DFT results

Task: estimate the r2SCAN+U result for tetragonal Rb2NaNiF6 (space group I4/mmm).
Answer: mass per unit volume 4.21 g/cm^3

Task: estimate the r2SCAN result for orthorhombic ZrP2O7 (space group Pnnm).
Answer: mass per unit volume 2.81 g/cm^3
In experiments on ZrP2O7 (cubic, Pa-3), the density is 3.135 g/cm³.

Q: What does r2SCAN give for rhombohedral Sr3Pd8Bi (space group R3m)?
A: The mass per unit volume is 9.14 g/cm^3.

Q: What does r2SCAN+rVV10 give for trigonal SrZn2Bi2 (space group P-3m1) (remark: elastically unstable)?
A: The mass per unit volume is 7.37 g/cm^3.

Task: estimate the r2SCAN result for orthorhombic Fe3Ta2S8 (space group Pbam).
Answer: mass per unit volume 5.20 g/cm^3

Q: What does r2SCAN give for Ba2SrRhO6 (space group Fm-3m)?
A: The mass per unit volume is 5.97 g/cm^3.

Q: What does r2SCAN give for tetragonal BaAgAlGe2 (space group I-4m2)?
A: The mass per unit volume is 6.11 g/cm^3.

Task: estimate the r2SCAN result for CoIr5Al4 (space group P4/mmm).
Answer: mass per unit volume 14 g/cm^3

Q: What does r2SCAN give for orthorhombic Sr2MnInS5 (space group Cmc21)?
A: The mass per unit volume is 3.92 g/cm^3.

Q: What does r2SCAN give for gamma-SnF2 (space group P41212)?
A: The mass per unit volume is 4.74 g/cm^3.
Experiment gives SnF2 (monoclinic, C2/c) a density of 4.85 g/cm³.

Q: What does r2SCAN+U give for Mn3FeNb8O24 (space group P2)?
A: The mass per unit volume is 5.30 g/cm^3.

Task: estimate the r2SCAN result for rhombohedral B13N2 (space group R-3m).
Answer: mass per unit volume 2.60 g/cm^3
In the lab, it shows a density of 2.666 g/cm³.

Q: What does r2SCAN give for tetragonal In8Ga3Sn4 (space group P-4m2)?
A: The mass per unit volume is 6.95 g/cm^3.

Task: estimate the r2SCAN result for orthorhombic Yb4Ge3O9F6 (space group Cmcm).
Answer: mass per unit volume 7.03 g/cm^3

Q: What does r2SCAN+rVV10 give for monoclinic C5H3CuN5O2 (space group C2/c)?
A: The mass per unit volume is 2.17 g/cm^3.

Task: estimate the r2SCAN result for Ba2YZrO6 (space group C2/m).
Answer: mass per unit volume 5.75 g/cm^3

Q: What does r2SCAN give for orthorhombic Cr3Co3B8 (space group Pmm2)?
A: The mass per unit volume is 6.51 g/cm^3.

Q: What does r2SCAN give for tetragonal EuZn2Ge2 (space group I4/mmm)?
A: The mass per unit volume is 7.28 g/cm^3.

Q: What does r2SCAN give for tetragonal La2PdZn3Ge4 (space group P-4m2)?
A: The mass per unit volume is 7.38 g/cm^3.

Q: What does r2SCAN give for Ni3TiS4 (space group P-43m)?
A: The mass per unit volume is 3.91 g/cm^3.

Task: estimate the r2SCAN result for Mg3AgGa12 (space group P4/mmm).
Answer: mass per unit volume 5.94 g/cm^3

Task: estimate the r2SCAN result for orthorhombic Ti5Rh6Sn (space group Immm).
Answer: mass per unit volume 8.97 g/cm^3

Task: estimate the r2SCAN+rVV10 result for orthorhombic AuInZrTe3 (space group Cmcm).
Answer: mass per unit volume 7.87 g/cm^3

Task: estimate the r2SCAN result for tetragonal SrZn2SnGe (space group I4mm).
Answer: mass per unit volume 6.05 g/cm^3